Calculated properties

HSE06 ΔSCF on r²SCAN+rVV10 geometries run on amorphous SiO2 with 4.1 OH per nm², O atom (in C4H10O2Si; bonded to C and Si; one of 2 alike) of the adsorbed product of the step O-H* + O-Si(OEt)3* → (O)2Si(OEt)2* + EtOH (earlier: Si(OEt)4 binds at O-H and loses OEt as EtOH), coverage 0.69 per nm² (remark: its lab check passed, but had no case like this; one small patch, and a learned potential made the glass; the surface is metastable, as it has a lower form; the product may have lower forms) finished: EB(O 1s) (adsorbate-free surface E_vac = 0, calibrated to one experimental line) = 538.09 eV, binding energy offset of the oxygen 1s photoemission peak from the substrate's own peak = -0.08 eV
r²SCAN ΔSCF on r²SCAN+rVV10 geometries run on bare NiSi (010) substrate (Pnma axes, b < a, c), O atom (in C2H3O; bonded to C, and to Si of the surface) of reacted acetic acid (split into C2H3O (on Ni and Si) and OH (on Si)), coverage 0.89 per nm² (remark: its lab check passed, but had no case like this; the thin slab distorts; the surface is metastable, as it has a lower form; other products may be lower) finished: Fermi-referenced O 1s XPS binding energy calibrated to a single measured peak = 531.29 eV
HSE06 ΔSCF on r²SCAN+rVV10 geometries run on pristine monoclinic HfO₂(1̄11), surface O atom (bonded to 3 Hf, and to Hf of the adsorbate; 0.2 Å below the adsorbate-free surface's top heavy atom) beside the adsorbed product of the step HfCl4 → HfCl3* + Cl*, coverage 0.76 per nm² (remark: its lab check passed, but had no case like this; the product may have lower forms) finished: EB(O 1s) (adsorbate-free surface E_vac = 0, calibrated to one experimental line) = 536.00 eV, binding energy offset of the oxygen 1s photoemission peak from the substrate's own peak = 0.52 eV
PBEsol ΔSCF on r²SCAN+rVV10 geometries run on bare Cu(111), O atom (in O3Ru; bonded to Ru) of the adsorbed product of the step RuO4 → RuO3* + O*, coverage 1.14 per nm² (remark: its lab check passed, but had no case like this; the product may have lower forms) finished: Fermi-referenced O 1s XPS binding energy calibrated to a single measured peak = 529.71 eV
r²SCAN ΔSCF on r²SCAN+rVV10 geometries run on bare Co(0001), O atom (in OH; bonded to H, and to 3 Co of the surface) of reacted MeSO3H (split into CH3O2S (on Co) and OH (on Co)), coverage 1.19 per nm² (remark: its lab check passed, but had no case like this; other products may be lower) finished: Fermi-referenced O 1s XPS binding energy calibrated to a single measured peak = 531.62 eV
PBEsol ΔSCF on r²SCAN+rVV10 geometries run on hydroxylated MgO(111) surface with 13.1 bridging OH groups per nm², surface O atom (bonded to H and 3 Mg, and to Mo of the adsorbate; 0.1 Å above the adsorbate-free surface's top heavy atom; one of 2 alike) beside the adsorbed product of the step O-H* + MoO2Cl2 → O-MoO2Cl* + HCl, coverage 1.09 per nm² (remark: its lab check passed, but had no case like this; the product may have lower forms) finished: EB(O 1s) (adsorbate-free surface E_vac = 0, calibrated to one experimental line) = 534.35 eV, binding energy offset of the oxygen 1s photoemission peak from the substrate's own peak = 1.99 eV
r²SCAN ΔSCF on r²SCAN+rVV10 geometries run on CoSi₂(111) (bare, Si-Co-Si termination), O atom (bonded to Mo, and to Si and Co of the surface; one of 2 alike) of intact adsorbed MoO2Cl2, coverage 0.91 per nm² (remark: its lab check passed, but had no case like this; partly dissociated, with a bond stretched by over 18%) finished: Fermi-referenced O 1s XPS binding energy calibrated to a single measured peak = 530.33 eV
RPBE ΔSCF on r²SCAN+rVV10 geometries run on adsorbate-free cubic-phase TaN(100) with structural distortion, O atom (bonded to C, and to Ta of the surface; O-C 1.20 Å, O-surface Ta 2.27 Å; one of 2 alike) of intact adsorbed Mo(CO)6, coverage 0.65 per nm² (remark: its lab check passed, but had no case like this; the thin slab distorts; the surface is metastable, as it has a lower form; the slab is probably too thin, so it may be 0.4 eV off) finished: Fermi-referenced O 1s XPS binding energy calibrated to a single measured peak = 532.73 eV
PBEsol ΔSCF on r²SCAN+rVV10 geometries run on amorphous InGaZnO4 with 6.9 OH per nm², surface O atom (bonded to Zn and Ga, and to C of the adsorbate; 0.5 Å below the adsorbate-free surface's top heavy atom) beside intact adsorbed C2H4, coverage 0.86 per nm² (remark: its lab check passed, but had no case like this; one small patch, and a learned potential made the glass; the surface is metastable, as it has a lower form; a bond of the surface opens) finished: EB(O 1s) (adsorbate-free surface E_vac = 0, calibrated to one experimental line) = 536.40 eV, binding energy offset of the oxygen 1s photoemission peak from the substrate's own peak = 1.76 eV
r²SCAN ΔSCF on r²SCAN+rVV10 geometries run on Si(100)-(2×1):H,OH with one of each on every dimer and all OH along the same edge of the row, O atom (in C3H7O; bonded to C, and to Si of the surface) of reacted acetone (turned into C3H7O (with H from the slab, on Si)), coverage 0.85 per nm² (remark: other products may be lower) finished: EB(O 1s) (adsorbate-free surface E_vac = 0, calibrated to one experimental line) = 535.81 eV
RPBE ΔSCF on r²SCAN+rVV10 geometries run on Mo(110), with half a layer of O in threefold hollows (2×1), O atom (bonded to C, and to 2 Mo of the surface) of intact adsorbed MeCHO, coverage 0.89 per nm² finished: Fermi-referenced O 1s XPS binding energy calibrated to a single measured peak = 531.19 eV
r²SCAN ΔSCF on r²SCAN+rVV10 geometries run on pristine (001) facet of C54-type TiSi₂, O atom (bonded to C, and to Ti of the surface) of intact adsorbed hexafluoroacetylacetone (enol), coverage 0.64 per nm² (remark: its lab check passed, but had no case like this; the thin slab distorts; the surface is metastable, as it has a lower form) finished: Fermi-referenced O 1s XPS binding energy calibrated to a single measured peak = 531.76 eV
r²SCAN ΔSCF on r²SCAN+rVV10 geometries run on pristine (0001) facet of α-phase Al₂O₃, surface O atom (bonded to 3 Al, and to Ga of the adsorbate; level with the adsorbate-free surface's top heavy atom) beside intact adsorbed GaMe3, coverage 0.73 per nm² (remark: its lab check passed, but had no case like this; at best metastable, as a reacted form is lower) finished: EB(O 1s) (adsorbate-free surface E_vac = 0, calibrated to one experimental line) = 536.04 eV, binding energy offset of the oxygen 1s photoemission peak from the substrate's own peak = 0.70 eV, ΔBE_initial(O 1s) vs. substrate peak = 0.71 eV, final-state (screening) contribution to the O 1s binding energy shift from the substrate line = -0.01 eV
r²SCAN ΔSCF on r²SCAN+rVV10 geometries run on hydroxylated wurtzite ZnO(0001), with 5.6 bridging OH per nm², surface O atom (bonded to H and Zn; accepting an H bond from O; 0.6 Å above the adsorbate-free surface's top heavy atom) beside intact adsorbed acetic acid, coverage 0.92 per nm² (remark: the slab has an unscreened polarization field; the slab's own field lowers the top's lines by roughly 0.2 eV against the substrate's; at best metastable, as a reacted form is lower; a bond of the surface opens) finished: EB(O 1s) (adsorbate-free surface E_vac = 0, calibrated to one experimental line) = 534.25 eV, binding energy offset of the oxygen 1s photoemission peak from the substrate's own peak = 0.97 eV, ΔBE_initial(O 1s) vs. substrate peak = -0.40 eV
PBEsol ΔSCF on HSE06 geometries run on a-Y₂O₃/a-SiO₂ stack, mean line of the regular O atoms inside the amorphous SiO2 in a stack (remark: one small model of the interface; includes this model's interface dipole) finished: O 1s BE vs. amorphous Y₂O₃ VBM (calibrated to one measured line) = 531.25 eV
PBEsol ΔSCF on r²SCAN geometries run on amorphous HfO2 between TaN(001) electrodes with 4.8 more O per nm², O atom (bonded to 4 Hf at 2.06 to 2.56 Å; 3.8 Å into the amorphous HfO2 from the electrode's outer plane) in a stack (remark: atoms' shifts narrowly missed their lab check; one small model of the interface; the stack has a lower, rebuilt form; the oxide's binding energies are probably too high) finished: XPS binding energy of O 1s with respect to the Fermi level, calibrated to a single experimental line = 531.46 eV
LAK ΔSCF on r²SCAN geometries run on monoclinic HfO2(010) between TiN(001) electrodes, O atom (bonded to 3 Hf at 2.01 to 2.25 Å; 2.8 Å from the defect's centre; 3.0 Å into the monoclinic HfO2(010) from the electrode's outer plane) at a Ti vacancy (in the electrode's outer plane) in a stack (remark: atoms' shifts narrowly missed their lab check; one small model of the interface; the stack has a lower, rebuilt form; the oxide's binding energies are probably too high) finished: XPS binding energy of O 1s with respect to the Fermi level, calibrated to a single experimental line = 530.28 eV
r²SCAN ΔSCF on r²SCAN+rVV10 geometries run on bare Ir(111) surface, O atom (bonded to C) of intact adsorbed CoCp(CO)2, coverage 0.98 per nm² (remark: its lab check passed, but had no case like this; partly dissociated, with a bond stretched by over 18%; at best metastable, as a reacted form is lower) finished: Fermi-referenced O 1s XPS binding energy calibrated to a single measured peak = 531.22 eV
r²SCAN ΔSCF on r²SCAN+rVV10 geometries run on clean h-La₂O₃(0001) surface, surface O atom (bonded to 5 La; 2.0 Å below the adsorbate-free surface's top heavy atom) beside the adsorbed product of the step HfCl4 → HfCl3* + Cl*, coverage 0.83 per nm² (remark: its lab check passed, but had no case like this; the product may have lower forms; a little less sure, as it converged slowly) finished: EB(O 1s) (adsorbate-free surface E_vac = 0, calibrated to one experimental line) = 532.97 eV
HSE06 ΔSCF on r²SCAN+rVV10 geometries run on bare (101) surface of anatase TiO₂, surface O atom (bonded to 3 Ti, and to Hf of the adsorbate; 0.5 Å below the adsorbate-free surface's top heavy atom) beside the adsorbed product of the step HfCl4 → HfCl3* + Cl*, coverage 0.86 per nm² (remark: its lab check passed, but had no case like this; the product may have lower forms) finished: EB(O 1s) (adsorbate-free surface E_vac = 0, calibrated to one experimental line) = 536.14 eV, binding energy offset of the oxygen 1s photoemission peak from the substrate's own peak = 0.50 eV
PBEsol ΔSCF on HSE06 geometries run on (001) silicon with Al₂O₃ over an interlayer of SiO₂, mean line of the regular O atoms inside the amorphous SiO2 on the channel's upper face in a stack (remark: one small model of the interface) finished: E_VBM(Si) − ECL(O 1s), calibrated to one experimental line = 532.70 eV
HSE06 ΔSCF on r²SCAN+rVV10 geometries run on fluorinated rutile SnO2(110), with 4.7 terminal F and 4.7 bridging F per nm² (remark: its lab check passed, but had no case like this) finished: vacuum-referenced O 1s XPS binding energy of the interior component at a depth of roughly 7 Å (calibrated to a single measured peak) = 538.75 eV
HSE06 ΔSCF on r²SCAN+rVV10 geometries run on 4H-SiC(0001) surface functionalized with one OH at each top-layer Si site, surface O atom (bonded to H and Si, and to Hf of the adsorbate; donating an H bond to O; level with the adsorbate-free surface's top heavy atom; one of 3 alike) beside intact adsorbed Hf(OMe)4, coverage 1.02 per nm² (remark: its lab check passed, but had no case like this; an idealized termination) finished: EB(O 1s) (adsorbate-free surface E_vac = 0, calibrated to one experimental line) = 537.29 eV
r²SCAN ΔSCF on r²SCAN+rVV10 geometries run on Ru(0001) surface with a 1/4 ML p(2×2) oxygen adlayer in hcp hollow sites, surface O atom (bonded to 3 Ru, and to Zr of the adsorbate; 0.1 Å above the adsorbate-free surface's top heavy atom) beside intact adsorbed ZrCp(NMe2)3, coverage 0.99 per nm² (remark: its lab check passed, but had no case like this) finished: Fermi-referenced O 1s XPS binding energy calibrated to a single measured peak = 530.58 eV